According to harmonic transition-state theory on r2SCAN+rVV10//rev-vdW-DF2, the reaction AlI2* → AlI* + I* on Mo(321) (remark: the same calculation in rev-vdW-DF2 missed its lab check on barriers; no saddle, as the path falls straight to the products) has a log₁₀(k_−1/s⁻¹), reverse step, per site with θ = 1 for each reacting adsorbate, T = 300 °C of -4.3.